Simulation summary

VSi2 (space group P6222), (10-10) surface, outer planes as cut: Si2/Si/V2/Si at depths of 0.0/0.6/1.3/2.0 Å; optB88-vdW//rev-vdW-DF2 (remark: not checked against measurements); vacuum work function: 4.6 eV; vs experimental value: VSi2 (P6222): work function = 3.2 eV (298 K)
Ru (space group P63/mmc, hexagonal), (0001)-oriented surface, without surface reconstruction; RPBE on rescaled PBEsol geometries (remark: not checked against measurements); vacuum work function: 4.8 eV; vs experimental value: Ru (hcp, P63/mmc): work function = 5.4 eV (single crystal, (0001) face)
Ni2Si (space group Pnma, orthorhombic), (101)-oriented surface, outer planes as cut: Si/Si/Ni/Ni at depths of 0.0/0.8/1.1/1.4 Å, axes: 5.0 × 3.7 × 7.0 Å; r2SCAN+rVV10//rev-vdW-DF2 (remark: not checked against measurements); vacuum work function: 4.8 eV; vs experimental value: Ni2Si (Pnma): work function = 4.9 eV
CuAl2 (space group I4/mcm, tetragonal), (310)-oriented surface, outer planes as cut: Cu2/Al/Al/Al at depths of 0.0/0.3/0.4/1.6 Å, axes: 6.0 × 6.0 × 4.9 Å; optB88-vdW//rev-vdW-DF2 (remark: not checked against measurements); vacuum work function: 4.4 eV